Calculated properties

crystal & space group & case & theory & calculated E$_{LUMO}$ − E$_{HOMO}$ [eV] \\
\hline
Hf2Zr2TiSe10 & P3m1 & neutral Hf vacancy (site 2 of 2), 45-atom cell & r2SCAN+D3(BJ) & 0.000 \\
monoclinic AlGa$_{3}$NAs$_{3}$ & Pm, #6 & neutral aluminum on the gallium site (Al$_\text{Ga}$) (site 3 of 3), 32-site supercell & HSE06 & 0.086 \\